1. In6LuScO2 (#225): PBEsol density of states within about 0.2 eV of the Fermi level 0.782 states/eV per atom
2. CrCu3Te3Se (R3m): r2SCAN volume 25.0 Å³/atom
3. CdHgZnS3 (#8): PBEsol volume 22.9 Å³/atom
4. Sr3Ti2SnO9 (#164): LDA mean electron mass 1.16 m_e
5. rhombohedral barium titanium oxide (#160), at a pressure of 8 GPa: PET-OMAD-S (machine-learned potential) elastic constant C44 69.81 GPa, Poisson's ratio (Hill average) 0.268, longitudinal speed of sound in a polycrystal 6.608 km/s, transverse speed of sound in a polycrystal 3.721 km/s, elastic Debye temperature 537.6 K; vs observed: BaTiO3 (P4mm) at ambient pressure: Poisson's ratio = 0.3 (ceramic, approximate value), longitudinal speed of sound = 5.47 km/s (298 K, poled ceramic, along poling axis, constant D (piezoelectrically stiffened)), transverse speed of sound = 3.16 km/s (ceramic, poled, 90° cut to poling axis)
6. BeMn3Se4 (R3m), on the lattice of BeZn3Se4: LDA net moment 1.70 μB/atom
7. Cu2CdSiSTe2Se (#8): LDA volume 23.0 Å³/atom
8. ZnIn2SnN4 (#82): PBEsol volume 14.4 Å³/atom
9. Cs2YSbTe4 (#10): rSCAN (remark: doubtful: it includes the strain energy of another functional's geometry) energy of formation -1.11 eV/atom
10. Ti3Co2Ag3 (#189): SG4 volume 14.7 Å³/atom
11. Cs2LiSbBr6 (Fm-3m): SCAN+rVV10 volume 33.2 Å³/atom
12. InAl5AsSb5 (#156), at a pressure of 6 GPa: B1WC volume 26.3 Å³/atom
13. calcium difluoride (#136): B3PW91 calculated smallest direct gap 9.304 eV; vs observed: CaF2 (fluorite, Fm-3m): smallest direct gap = 11.7 eV (single crystal, Γ15-Γ1 interband transition, above exciton peak, reflection spectra)
14. ordered MgSnSe1.5Te0.5 (#8): LDA calculated band gap 0.19 eV
15. MnCuGa (#194), under biaxial strain of +0.8% in the (11-20) plane: SevenNet-l3i5 (machine-learned potential) (remark: without LO-TO splitting) top optical phonon 238 cm-1
16. AsTe2 (#12): rVV10 volume 31.0 Å³/atom